{"formula": "SnF4(001) surface", "case": "reaction Sn* + 4 F* + 3 HNMe2(g) → Sn vacancy + SnF(NMe2)3(g) + 3 HF(g) at a top Sn atom (originally bonded to 6 F), surface unit cell of 1.65 nm²", "xc": "rev-vdW-DF2//r2SCAN+rVV10", "remark": "r2SCAN+rVV10 missed its lab check on which materials etch", "overall energy of reaction per atom etched [eV]": 4.65}
{"formula": "isolated H2 molecule on free-standing monolayer 1H-MoSe2 with one missing Se atom in the upper face", "xc": "rev-vdW-DF2 on r2SCAN+rVV10 geometries", "remark": "r2SCAN+rVV10 missed its lab check on the few such cases measured; one such state, which may not be the lowest", "energy of the dissociatively chemisorbed state relative to the isolated molecule and sheet [eV]": 0.165}
{"formula": "amorphous oxide of In and Zn in the atomic ratio 5:1", "case": "O atom (bonded to 4 In at 2.08 to 2.39 Å), quenched, defect-free, sample ID 3", "xc": "HSE06 on r2SCAN geometries", "remark": "such values missed their lab check; a learned potential made the glass", "¹⁷O quadrupolar coupling constant C_Q [MHz]": -1.66}
{"formula": "dimerized Ge(100)-(2×1) with one terminal Ge-H bond per dimer atom", "case": "etch step (*Ge)2GeBr2 → the surface without it + GeBr2(g) (GeBr2 leaving; once the site has reacted with 1 HBr), 1.28 nm² supercell", "xc": "rev-vdW-DF2//r2SCAN+rVV10", "remark": "r2SCAN+rVV10 missed its lab check on barriers; a lower path may exist; no saddle was found", "E_act [eV]": 1.91}
{"formula": "fcc gold Σ9 (221)[1-10] symmetric tilt grain boundary", "case": "elongated normal to the grain boundary at 0 K with transverse dimensions constrained, 76-site bicrystal of least width 5.8 Å, boundaries separated by 13 Å, 450 eV plane-wave cutoff, strain based on the clean bicrystal's length, positive values tensile", "xc": "GGA-PBEsol", "tensile stress at 0% strain [GPa]": 0.4, "tensile stress at 3% strain [GPa]": 5.2, "tensile stress at 6% strain [GPa]": 8.5, "tensile stress at 9% strain [GPa]": 10.5, "tensile stress at 12% strain [GPa]": 11.9, "tensile stress at 15% strain [GPa]": 13.2}
{"formula": "Ga on Hf's site near the interface of amorphous HfO2 on amorphous InGaZnO4", "case": "5.9 Å into the amorphous HfO2 from interface 2, at a site bonded to 7 O", "xc": "TASK", "remark": "one site in one model; shallow levels aren't counted", "thermodynamically stable charge state with EF at the valence band maximum of amorphous InGaZnO4 [e]": 1, "charge state of lowest formation energy at the conduction band minimum of amorphous InGaZnO4 [e]": -1}
{"formula": "gas-phase ligand exchange between WBr5 and BCl3 to form WBr4Cl and BBrCl2", "xc": "ωB97X-D3(BJ)", "transition-state entropy at 298 K and 1 bar (relative to the separated reactants, doublet path, step 1 of 2) [J/(mol K)]": -183.0, "zero-point contribution to the transition-state enthalpy (relative to the separated reactants, doublet path, step 1 of 2) [kJ/mol]": 0.9}
{"formula": "low-cristobalite SiO2(101) (single-silanol coverage: 4.9 nm⁻²)", "case": "band of the O-H stretch of OH bonded to Si (one mode per cell) at the reacting site before the step Si-O-H* + HfCl4 → Si-O-HfCl3* + HCl (earlier: SiCl4 binds at O-H and loses Cl as HCl, then H2O replaces the grafted group's Cl with OH, releasing HCl (three times)), 1.6 nm² supercell", "xc": "GGA-PBEsol", "remark": "not checked against measurements", "integrated IR absorption intensity per cell, polarised along the surface normal [km/mol]": 81}